Compound & Case & Theory & Remark & Result \\
\hline
F diffusion along the Σ3 (110) twist grain boundary in bcc Mo & - & r2SCAN meta-GGA & this method missed its lab check & Q = E_f + E_m along [1-12] (E_f = 0 if no defect must form) 0.62 eV; Q = E_f + E_m along [1-1-1] (E_f = 0 if no defect must form) 0.72 eV; activation energy difference relative to bulk diffusion, along the easiest direction 0.05 eV; effective boundary activation energy with segregation, Q_gb + E_seg, minus the bulk activation energy (lowest-Q direction) -0.78 eV \\
amorphous mixed oxide of indium, gallium and zinc in the atomic proportions 3:2:1 & O atom (of a hydroxyl; neighbours In at 2.12 Å (which has 6 O), In at 2.26 Å (6 O); H at 0.976 Å; 0.98 Å from the defect) at interstitial H (charge +1; as a hydroxyl; nearest metals Ga at 2.5 Å, In at 2.6 Å, In at 2.7 Å, In at 2.8 Å and In at 2.8 Å) & r2SCAN with a full core hole & such values missed their lab check; a learned potential made the glass & O K-edge absorption onset shift relative to the same atom without the defect 0.92 eV; change in oxygen K-edge X-ray absorption centroid energy from that of the same atom without the defect 0.84 eV \\
bare TiN(100) & Cl atom (in Cl4W; bonded to W, and to Ti of the surface; one of 4 alike) of the adsorbed product of the step WCl5 → WCl4* + Cl*, coverage 0.86 per nm² & RPBE ΔSCF on r2SCAN+rVV10 geometries & not checked against measurements; may be in another magnetic state; the product may have lower forms & Cl 2p3/2 binding energy shift relative to Cl bonded to H in gas-phase HCl (work function of the adsorbate-free surface added) -5.62 eV \\
single Ti atom adsorbed on the Al(111) surface at a biaxial tensile strain of 3% & - & transition-state theory on RPBE with r2SCAN+rVV10's prefactor & not checked against measurements & hopping rate per path in the easiest direction at 25 °C 7.2e+08 s⁻¹; hopping rate per path in the easiest direction at 100 °C 4e+09 s⁻¹; hopping rate per path in the easiest direction at 250 °C 2.8e+10 s⁻¹; hopping rate per path in the easiest direction at 400 °C 8.1e+10 s⁻¹ \\
free-standing Hf₀.₅Zr₀.₅O₂ slab (parent phase: monoclinic P21/c, orientation: (-111), cation layers: 6) & Hf and Zr in alternate planes, bare, doped with 2 Nd for Hf and 1 O vacancy per 44 Å² cell, dopants in the outermost cation layer & PBEsol on r2SCAN+rVV10 geometries & not checked against measurements & Nd doping energy relative to hexagonal Nd₂O₃ as reactant and monoclinic HfO₂ as product -0.476 eV per Nd; change in vacuum-level discontinuity on dopant incorporation (surface near the dopants minus remote surface) -1.32 eV \\
fluorinated m-HfO₂(001) with 7.6 bridging F/nm² & surface Hf atom (bonded to 4 O and 2 F, and to Cl of the adsorbate; 1.0 Å below the adsorbate-free surface's top heavy atom) beside intact adsorbed BCl3, coverage 0.95 per nm² & r2SCAN ΔSCF on r2SCAN+rVV10 geometries & its lab check passed, but had no case like this; one of several forms of this termination; the surface is metastable, as it has a lower form; partly dissociated, with a bond stretched by over 18%; its calibration, in a metal, may not carry over; less sure for a transition metal in a compound & Hf 4f7/2 binding energy (referenced to the vacuum level of the adsorbate-free surface, calibrated to one measured line) 23.07 eV \\
CH3CHCH2 adsorbed on Si/Ti-terminated C54-TiSi2(131) (axes a < b < c) & - & rev-vdW-DF2 & - & closest C(ads)–Si(surf) contact 1.94 Å; closest C(ads)–Ti(surf) contact 2.61 Å; closest H(ads)–Ti(surf) contact 2.05 Å; d_max(C-H) within the adsorbate 1.14 Å; d_C–C of the adsorbed species 1.53 Å \\
bare W(110) & Cl atom (bonded to 3 W of the surface; one of 2 alike) of reacted SOCl2 (split into S (on W), O (on W) and 2 × Cl (on W)), coverage 0.88 per nm² & r2SCAN ΔSCF on r2SCAN+rVV10 geometries & not checked against measurements; other products may be lower & Cl 2p3/2 binding energy shift relative to Cl bonded to S in gas-phase SOCl₂ (work function of the adsorbate-free surface added) -1.92 eV; Cl 2p3/2 BE shift, initial-state part (adsorbate-free surface WF added, reference: Cl bonded to S in gas-phase SOCl₂) 0.88 eV; Cl 2p3/2 BE shift due to final-state effects, referenced to Cl bound to S in SOCl₂ vapor (WF of the adsorbate-free surface added to the BE) -2.80 eV \\
(CH₃)₃CNH₂* on CH₃-precovered Ru(0001), 5.9 CH₃ nm⁻² & 1.02 nm² cell & rev-vdW-DF2 & this method missed its lab check on clean surfaces & adsorption energy E_ads (negative = bound) -0.68 eV; ΔΔE_ads vs. clean surface (positive = weaker binding) 0.75 eV \\
bare cubic TaN(100), distorted & N atom (bonded to 2 C and Si) of intact adsorbed SiH(NMe2)3, coverage 0.65 per nm² & r2SCAN+rVV10 & the thin slab distorts; the surface is metastable, as it has a lower form & shortest N–C bond 1.44 Å; largest bonded N–C distance 1.45 Å; bonded N–Si distance 1.76 Å; height above the topmost non-hydrogen atom of the adsorbate-free surface 3.6 Å \\
α-cristobalite SiO₂(101) surface with 4.9 single silanol groups per nm² & band of the Si-O stretch of OH bonded to Si (mixed with the bend of OH bonded to Si; motion of the slab's own bonds; 6 modes per cell) at the reacting site before the step La-O-H* + HfCl4 → La-O-HfCl3* + HCl (earlier: LaCp3 binds at O-H and loses Cp as CpH, then H2O replaces the grafted group's Cp with OH, releasing CpH (twice)), 1.6 nm² cell & GGA-PBEsol & not checked against measurements; other bonds also changed, which the equation doesn't show; rough, from few k-points & IR intensity per cell summed over both in-plane directions 670 km/mol \\
H-precovered 4H-SiC(000-1) surface with bilayer steps, bare only where the reaction needs open sites & reaction SiH2Cl* + H* → SiH2* + HCl(g) (elimination from an adsorbed fragment; the group's Cl leaves with the other site's H, and its Si atom bonds to that site) at an atom of a step's edge and a top atom bonded to it (Si-SiH2Cl and C-H), 2.62 nm² cell & rev-vdW-DF2//r2SCAN+rVV10 & not checked against measurements & forward activation energy 2.75 eV; reverse activation energy from the adsorbed products 0.15 eV; overall reaction barrier, maximum energy rise from any state to a subsequent state, including product desorption 2.90 eV \\